Crystal  Space group  Case  Functional  Surface energy [J/m²]
K2VO2F3  Pnma  (100) surface, ending in 2 O over K, F, V and KF  r2SCAN  0.3